Calculated properties

InGaSeTe [R3m], -1.2% biaxial strain in the (0001) plane by PBE+D3(BJ) → (0001) out-of-plane strain 0.860 %